Computed values

vdW-DF2 run on NaSr2TlCl6 in R3, #146 finished: formation energy = -2.36 eV per atom